Simulation summary

r2SCAN meta-GGA predicts that Na₃FeAgH₆ (R3̄m, #166) has a net magnetization of 0.00 Bohr magnetons per atom.
HSE06 hybrid DFT gives Sr3Dy2O6 (R-3c) (remark: 4f moments left out) a net magnetization of 0.00 Bohr magnetons per atom.
r²SCAN+U gives LiV₂Br₆ (P312, #149) a net magnetization of 0.56 Bohr magnetons per atom.
r2SCAN meta-GGA gives Ir₃Ga₂S₂ (R3̄m, #166) a net magnetization of 0.00 Bohr magnetons per atom.
r²SCAN+U predicts that KCrVF6 (I-4m2) has a net magnetization of 0.00 Bohr magnetons per atom.
r2SCAN meta-GGA gives MgAgAs-type LuPtSb a net magnetization of 0.00 Bohr magnetons per atom.
r²SCAN+rVV10 gives PdCl₂ (P3̄m1, #164) a net magnetization of 0.00 Bohr magnetons per atom.
r²SCAN+rVV10 gives MnSbSe₂I (C2/m, #12) a net magnetization of 0.00 Bohr magnetons per atom.
r²SCAN+rVV10 gives K2Na8O5 (R-3m) a net magnetization of 0.00 Bohr magnetons per atom.
DFT (PBE) predicts that HfTi₂N₃Br₃ (P2₁/m, #11) has a net magnetization of 0.00 Bohr magnetons per atom.
r2SCAN meta-GGA predicts that CoNiSn (P63/mmc) has a net magnetization of 0.00 Bohr magnetons per atom.
DFT (PBE) gives TbAuZn (Pnma) (remark: 4f moments left out) a net magnetization of 0.00 Bohr magnetons per atom.
r2SCAN meta-GGA gives EuNbO₄ (P2/c, #13) (remark: the magnetic order is undecided) a net magnetization of 0.00 Bohr magnetons per atom.
vdW-DF-cx gives Ca₅TeSe₄ (I4/mmm, #139) a net magnetization of 0.00 Bohr magnetons per atom.
r²SCAN+rVV10 gives VBr₂ (P312, #149) a net magnetization of 0.33 Bohr magnetons per atom.
r²SCAN+rVV10 gives NaCdAuO2 (I4mm) a net magnetization of 0.00 Bohr magnetons per atom.